First-principles data

crystal & space group & theory & T$_{lum}$ (film thickness 10 nm) [%] \\
\hline
Li$_2$PdH$_2$ & I4/mmm & r2SCAN meta-GGA & 61 \\
SrCa2Ag6 & P6/mmm & r2SCAN meta-GGA & 35 \\
LaTe$_3$ & Cmcm & r2SCAN+rVV10 & 57 \\
Ca$_3$Ni$_2$Si$_4$ & C2/m & r2SCAN meta-GGA & 39 \\
Mg$_2$Ir$_5$ZnP$_2$ & P4/mbm & r2SCAN meta-GGA & 26 \\
CsK2Pt3P2 & R-3m & r2SCAN+rVV10 & 50 \\
BaPtBi & P$\bar{6}$m2 & r2SCAN+rVV10 & 42 \\
Mg$_2$Pd$_2$Sn & Immm & r2SCAN meta-GGA & 35 \\
NbS3 & P21/m & r2SCAN+rVV10 & 52 \\
SrSbF & P21/m & r2SCAN+rVV10 & 57 \\
Pt$_2$InSn & Pmmn & r2SCAN meta-GGA & 38 \\
PtVS$_2$ & R$\bar{3}$m & r2SCAN meta-GGA & 28 \\